[PBEsol] Sr2Mn2OSe2F2 (I4/mmm, no. 139), at a pressure of 12 GPa: lowest zone-center optical phonon frequency (negative if imaginary) = 116.7 cm-1
[TASK] wurtzite BeS (P63mc), +1% biaxial strain in the (0001) plane: calculated minimum direct band gap = 6.396 eV
[HSE06] Rb2NaAuO (P4/mmm, no. 123), lattice fixed to that of K2NaAuO: calculated minimum direct band gap = 1.547 eV
[r2SCAN] ScAgCuSi (F-43m, no. 216): atomic volume = 15.5 Å3/atom
[MS-PBEl] TiTa3Si2 (Fmm2, no. 42) (remark: doubtful: it includes the strain energy of another functional's geometry): formation energy per atom = -0.56 eV atom⁻¹
[PBEsol] TaRuRh2 (P4/mmm): formation energy per atom = -0.48 eV atom⁻¹
[LDA] Hf2NbCN2 (Imm2, no. 44): mean density of states in a window of roughly ±0.2 eV centred on EF = 0.317 states/eV per atom
[r2SCAN] CaMgO2 (Pmmn, no. 59), +2.4% equibiaxial strain in (001), other strain components zero: strain energy per atom = 12.87 meV atom⁻¹, mean in-plane stress (negative in compression) = 7.047 GPa
[PBEsol] Rb2CaCl2I2 (I4/mmm, no. 139), at a pressure of 1.5 GPa: lowest zone-center optical phonon frequency (negative if imaginary) = 32.76 cm-1, mean high-frequency relative permittivity = 3.192, n_avg (long-wavelength limit, mean over directions) = 1.787, refractive index difference ne − no = 0.049
[r2SCAN] Ru3Zr2Si (P-3m1, no. 164): theoretical density = 9.071 g/cm^3, mean distance to the closest neighbouring atom = 2.680 Å, lattice constant a = 4.448 Å, lattice constant c = 5.489 Å, average nearest-neighbor distance around Si (CN = 8) = 2.730 Å, average nearest-neighbor distance around Zr (CN = 8) = 2.732 Å
[PBEsol] ZrHf2B6 (P6/mmm, no. 191): stiffness matrix element C33 = 471.5 GPa, stiffness matrix element C44 = 275.2 GPa, polycrystalline Poisson's ratio ν (Hill average) = 0.134, polycrystalline longitudinal sound velocity = 7.889 km/s, speed of sound (shear waves, polycrystal) = 5.130 km/s, Debye temperature from elastic constants = 781.4 K
[vdW-DF-cx] Sn2CuIn (P4/mmm, no. 123): mean density of states in a window of roughly ±0.2 eV centred on EF = 0.417 states/eV per atom